Relaxed structures from a DFT study of an adlayer of CH3 on Al-terminated D023-ZrAl3(110)

They can include metastable forms and reference structures, such as a clean host or a free molecule. Learned potentials proposed many of the starting structures, and made any amorphous part.

A slab (Al66C19H57Zr18), relaxed in rev-vdW-DF2 with the first 48 atoms held:
160
Lattice="12.1265 0 0 -0.2084 12.1247 0 0 0 25" pbc="T T F"
Al 6.063 0 6
Al 0.993 1.01 6
Al 8.05 2.021 6
Al 2.979 3.031 6
Al 10.036 4.042 6
Al 4.966 5.052 6
Al -0.104 6.062 6
Al 6.952 7.073 6
Al 1.882 8.083 6
Al 8.938 9.094 6
Al 3.869 10.104 6
Al 10.925 11.114 6
Al 3.529 0.505 7.417
Zr 10.662 1.439 7.417
Zr 5.437 2.602 7.417
Al 0.444 3.537 7.417
Al 7.502 4.546 7.417
Zr 2.508 5.481 7.417
Zr 9.41 6.644 7.417
Al 4.416 7.579 7.417
Al 11.474 8.588 7.417
Zr 6.481 9.523 7.417
Zr 1.256 10.685 7.417
Al 8.389 11.62 7.417
Al 6.063 0 8.834
Al 0.993 1.01 8.834
Al 8.05 2.021 8.834
Al 2.979 3.031 8.834
Al 10.036 4.042 8.834
Al 4.966 5.052 8.834
Al -0.104 6.062 8.834
Al 6.952 7.073 8.834
Al 1.882 8.083 8.834
Al 8.938 9.094 8.834
Al 3.869 10.104 8.834
Al 10.925 11.114 8.834
Zr 3.451 0.581 10.25
Al 10.584 1.516 10.25
Al 5.515 2.525 10.25
Zr 0.522 3.46 10.25
Zr 7.423 4.623 10.25
Al 2.43 5.558 10.25
Al 9.488 6.567 10.25
Zr 4.495 7.502 10.25
Zr 11.396 8.665 10.25
Al 6.403 9.599 10.25
Al 1.334 10.608 10.25
Zr 8.467 11.543 10.25
Al 10.039 4.05 11.493
Al 8.027 2.035 11.602
Al 12.021 6.011 11.617
Al 5.859 12.089 11.647
Al 2.966 3.048 11.704
Al 6.988 7.08 11.7
Al 1.83 8.086 11.659
Al 3.891 10.075 11.68
Al 10.889 11.153 11.69
Al 0.965 1.002 11.752
Al 4.989 5.095 11.778
Al 8.955 9.085 11.784
Zr 5.374 2.584 13.027
Zr 6.489 9.515 13.021
Al 8.339 11.68 13.031
Zr 10.636 1.519 13.08
Zr 2.577 5.496 13.148
Zr 9.415 6.596 13.056
Al 3.476 0.504 13.168
Al 0.499 3.578 13.193
Al 7.422 4.563 13.184
Al 4.456 7.617 13.247
Al 11.527 8.469 13.204
Zr 1.127 10.672 13.151
Al 9.96 4.073 14.084
Al 8.003 2.079 14.287
Al 11.995 5.989 14.434
Al 3.735 10.06 14.352
Al 1.866 8.059 14.476
Al 0.876 1.037 14.551
Al 2.829 2.931 14.579
H 10.105 9.785 14.566
C 11.198 9.915 14.673
H 11.305 11.007 14.707
C 4.801 0.74 14.766
H 6.59 7.004 14.841
C 5.913 7.864 14.803
H 5.28 11.99 14.796
Al 4.974 4.728 14.859
H 5.5 1.611 14.959
H 6.532 8.75 15.117
H 10.337 1.783 15.442
H 1.594 10.57 15.358
H 2.211 5.663 15.495
Al 7.583 11.771 15.452
H 8.696 6.421 15.583
H 8.501 8.223 15.629
H 11.511 9.492 15.637
H 4.188 0.733 15.68
C 11.295 1.27 15.662
C 3.297 5.575 15.707
H 10.149 7.507 15.668
H 5.218 7.791 15.651
C 1.334 11.611 15.666
C 9.102 7.374 15.985
H 11.049 0.311 16.141
H 3.638 6.547 16.082
H 2.243 11.962 16.165
H 11.942 4.236 16.322
H 7.178 5.087 16.258
C 11.944 5.338 16.346
C 4.28 10.108 16.289
H 11.746 1.929 16.427
H 5.367 10.255 16.392
H 0.551 11.462 16.428
H 8.921 4.008 16.538
C 6.1 5.095 16.458
C 1.468 8.214 16.475
C 2.437 2.655 16.569
H 3.325 4.887 16.568
H 0.412 7.986 16.685
H 11.019 5.648 16.849
H 4.03 9.156 16.784
H 1.992 1.706 16.896
H 1.756 3.458 16.889
H 5.835 6.058 16.916
H 1.668 9.224 16.858
H 3.79 10.906 16.866
H 0.657 5.656 16.98
H 3.375 2.757 17.138
H 2.066 7.514 17.075
H 5.374 2.358 17.166
H 5.902 4.314 17.208
H 9.8 9.383 17.312
Al 7.858 1.715 17.366
C 8.962 3.376 17.44
H 10.02 3.171 17.658
H 5.474 0.773 17.945
C 5.949 1.763 17.888
Al 9.026 7.276 17.991
H 10.626 10.732 18.04
C 9.716 10.115 18.135
Al 8.046 11.195 18.081
H 8.557 3.981 18.274
H 6.468 7.796 18.306
H 5.787 9.961 18.711
H 11.527 7.222 18.757
H 10.002 1.09 18.867
H 5.838 2.244 18.877
C 7.28 7.331 18.883
C 8.952 0.834 19.067
H 6.975 6.29 19.087
C 10.569 6.824 19.122
H 9.804 9.598 19.108
H 10.69 5.733 19.229
C 6.494 10.657 19.18
H 5.922 11.535 19.515
H 8.475 1.694 19.57
H 8.96 0.079 19.878
H 7.34 7.84 19.857
H 10.398 7.228 20.134
H 6.886 10.159 20.085

A slab (Al66C19H57Zr18), relaxed in rev-vdW-DF2 with the first 48 atoms held:
160
Lattice="12.1265 0 0 -0.2084 12.1247 0 0 0 25" pbc="T T F"
Al 6.063 0 6
Al 0.993 1.01 6
Al 8.05 2.021 6
Al 2.979 3.031 6
Al 10.036 4.042 6
Al 4.966 5.052 6
Al -0.104 6.062 6
Al 6.952 7.073 6
Al 1.882 8.083 6
Al 8.938 9.094 6
Al 3.869 10.104 6
Al 10.925 11.114 6
Al 3.529 0.505 7.417
Zr 10.662 1.439 7.417
Zr 5.437 2.602 7.417
Al 0.444 3.537 7.417
Al 7.502 4.546 7.417
Zr 2.508 5.481 7.417
Zr 9.41 6.644 7.417
Al 4.416 7.579 7.417
Al 11.474 8.588 7.417
Zr 6.481 9.523 7.417
Zr 1.256 10.685 7.417
Al 8.389 11.62 7.417
Al 6.063 0 8.834
Al 0.993 1.01 8.834
Al 8.05 2.021 8.834
Al 2.979 3.031 8.834
Al 10.036 4.042 8.834
Al 4.966 5.052 8.834
Al -0.104 6.062 8.834
Al 6.952 7.073 8.834
Al 1.882 8.083 8.834
Al 8.938 9.094 8.834
Al 3.869 10.104 8.834
Al 10.925 11.114 8.834
Zr 3.451 0.581 10.25
Al 10.584 1.516 10.25
Al 5.515 2.525 10.25
Zr 0.522 3.46 10.25
Zr 7.423 4.623 10.25
Al 2.43 5.558 10.25
Al 9.488 6.567 10.25
Zr 4.495 7.502 10.25
Zr 11.396 8.665 10.25
Al 6.403 9.599 10.25
Al 1.334 10.608 10.25
Zr 8.467 11.543 10.25
Al 7.974 1.851 11.494
Al 10.166 4.103 11.547
Al 4.909 5.112 11.636
Al 1.789 8.069 11.6
Al 3.892 10.152 11.644
Al 0.967 1.002 11.722
Al 2.995 3.045 11.677
Al 6.947 7.06 11.653
Al 8.921 9.03 11.67
Al 10.908 11.1 11.749
Al 5.845 12.083 11.697
Al -0.073 6.108 11.786
Zr 5.45 2.786 13.032
Al 4.131 7.781 13.018
Zr 6.433 9.46 13.016
Zr 10.575 1.465 13.072
Al 0.546 3.562 13.064
Zr 2.547 5.477 13.116
Zr 1.318 10.723 13.144
Al 3.559 0.64 13.211
Zr 9.301 6.523 13.216
Al 11.408 8.641 13.159
Al 8.383 11.521 13.17
Al 8.414 3.485 13.308
Al 6.77 5.303 13.675
Al 1.678 8.168 14.378
Al 8.947 9.084 14.367
Al 0.887 1.039 14.497
Al 2.744 2.95 14.53
Al 3.96 10.244 14.506
Al 10.869 10.885 14.589
H 11.243 6.482 14.71
C 5.263 7.927 14.697
H 5.597 0.121 14.77
C 8.686 0.693 14.793
C 4.982 1.045 14.791
H 5.354 6.817 14.758
H 7.641 1.048 14.858
H 9.203 1.675 14.877
H 11.583 4.772 14.909
H 6.326 8.257 14.858
H 5.735 1.87 14.982
H 10.761 2.693 15.07
C 10.876 5.565 15.215
Al 4.775 4.496 15.333
H 2.159 5.843 15.295
C 11.525 2.017 15.52
Al 8.99 4.887 15.502
H 1.454 10.61 15.5
Al 6.837 10.636 15.464
H 4.732 8.208 15.615
H 8.958 0.172 15.724
H 4.397 1.053 15.723
C 3.177 5.698 15.744
C 1.336 11.697 15.722
H 0.043 2.75 16.031
H 3.505 6.685 16.084
H 2.314 12.029 16.082
H 11.025 1.412 16.288
H 11.037 5.777 16.286
Al 8.349 7.469 16.384
C 1.294 8.009 16.362
C 3.977 10.305 16.543
C 2.504 2.674 16.558
H 0.772 7.062 16.558
C 10.619 10.818 16.595
H 0.641 11.717 16.573
H 2.912 5.144 16.659
H 0.653 8.845 16.671
H 2.019 1.736 16.856
H 1.868 3.489 16.938
H 2.238 8.051 16.928
H 2.993 10.023 16.942
H 9.642 10.389 16.859
H 4.199 11.308 16.938
H 8.306 2.871 17.039
H 4.705 9.618 17.002
H 11.369 10.145 17.036
H 3.456 2.716 17.105
C 8.91 3.783 17.148
C 5.53 4.107 17.135
H 5.767 7.041 17.119
H 10.703 11.785 17.114
H 5.863 3.058 17.218
H 6.71 0.262 17.311
H 6.402 4.738 17.345
H 10.83 7.777 17.317
C 6.958 11.382 17.297
H 9.943 3.491 17.398
C 6.694 7.484 17.493
C 9.831 7.55 17.706
H 7.994 11.483 17.65
H 4.792 4.295 17.932
H 6.466 8.501 17.855
H 8.507 4.349 18.001
H 0.466 5.205 17.982
H 6.414 10.763 18.024
H 9.893 6.613 18.287
H 6.985 6.912 18.393
H 9.558 8.344 18.424
H 3.962 6.467 18.706
C 0.589 5.554 19.022
H 3.959 8.219 19.015
Al 1.509 7.306 19.142
C 3.474 7.267 19.284
H 1.106 9.857 19.277
H 11.67 9.011 19.44
H 1.177 4.777 19.54
H 11.71 5.567 19.472
C 0.611 8.966 19.701
H 3.733 7.08 20.343
H 0.679 9.071 20.799
